Task: estimate the WC result for RuCaSrBaO6 (F-43m) (remark: not the ground state; doubtful: the cell and its end members may not have kept one structure).
Answer: mixing energy relative to Ba2CaRuO6 and Sr2CaRuO6 in the Fm-3m structure 2.894 meV atom⁻¹